Calculated properties

Q: What does r²SCAN+D3(BJ) give for CdHg₂Zn₂S₅ (R3m)?
A: The E_f is -0.65 eV/atom.

Task: estimate the DFT (r2SCAN) result for ZrNbN (P4/nmm).
Answer: E_f -1.27 eV/atom